Computed values

[r2SCAN] Sc₂Ti₄Al₃C₃ in C2/c, #15: bulk modulus = 128 GPa
[r2SCAN+rVV10] Sn4SbTe2S in P2/m: reflectance (450 nm) = 71 %, reflectance (550 nm) = 71 %, reflectance (633 nm) = 70 %, reflectance (650 nm) = 70 %